DFT results

* ZnBeS2 (I-42d), carriers: both: PBEsol, with HSE06's band energies electron mobility from full matrix elements, along the best axis 250 cm²/(V s), electron mobility in the basal plane, where the crystal is tetragonal, trigonal or hexagonal 250 cm²/(V s), electron mobility along c, where the crystal is tetragonal, trigonal or hexagonal 130 cm²/(V s), weighted electron mobility, the mobility times the density-of-states mass to the power 3/2 56 cm²/(V s), momentum relaxation time of electrons 48 fs, size of the Seebeck coefficient with 10¹⁸ electrons per cm³, by that model 330 μV/K